We ran DFT-HSE06 on Sc substituting for Sr in layered perovskite Sr2RuO4 (I4/mmm) (1 in 10) and found that its substitution energy is -1.64 eV. When bismuth replacing silicon (BiSi) in Y2Pd5Si2 (P4/mmm) (1 of 8 replaced) is calculated with DFT-r2SCAN, the substitution energy is 2.05 eV. We ran DFT-r2SCAN on magnesium replacing platinum (Mg_Pt) in L12 VPt3 (1 of 24 replaced) and found that its substitution energy is -0.52 eV. When Te substituting for Lu in M-type LuTaO4 (C2/c) (1 in 4) is calculated with DFT-PBEsol, the substitution energy is 9.42 eV.